formula & case & functional & remark & Ta 4f7/2 core-level binding energy relative to EF (calibrated against one experimental peak) [eV] \\
\hline
bare θ-TaN(0001), ending in Ta & surface Ta atom (bonded to H and 3 N; level with the adsorbate-free surface's top heavy atom) beside reacted EtOH (split into C2H5O (on Ta) and H (on Ta)), at a coverage of 1.12/nm² & PBEsol ΔSCF on r2SCAN+rVV10 geometries & its lab check passed, but had no case like this; the surface is metastable, as it has a lower form; its calibration, in a metal, may not carry over; other products may be lower & 22.55 \\